First-principles data

At the r²SCAN on HSE06 geometries level, a complex of a B-on-Ga substitution and a Be interstitial in wurtzite GaN (charge +1, spin 1/2, about Cs symmetry, nucleus: N with 1 B at 1.64 Å, 1 Be at 1.80 Å and 3 Ga at 2.04 to 2.11 Å, 1.64 Å from the atom with the most spin, mean of 2 alike) (remark: this charge is never the stable one; in a test radical the isotropic part was over 25% off the all-electron value) shows a ¹⁴N isotropic hyperfine coupling constant of 20.4 MHz and a ¹⁴N dipolar HFCC A_dip (A∥ = A_iso + 2A_dip) of 2.84 MHz.
At the PBEsol on HSE06 geometries level, a complex of a Ca-on-Al substitution and a H interstitial in wurtzite AlN (No. 186) (charge -1, spin 1/2, about Cs symmetry, nucleus: N with 3 Al at 1.82 to 1.85 Å and 1 Ca at 2.21 Å, 2.13 Å from the atom with the most spin, mean of 2 alike) (remark: this charge is never the stable one) shows a ¹⁴N isotropic hyperfine coupling constant of 14.3 MHz, a ¹⁴N dipolar HFCC A_dip (A∥ = A_iso + 2A_dip) of 5.90 MHz, an e²Qq/h (¹⁴N) of -1.09 MHz and a net spin within the atom's Voronoi cell of 0.114 electrons.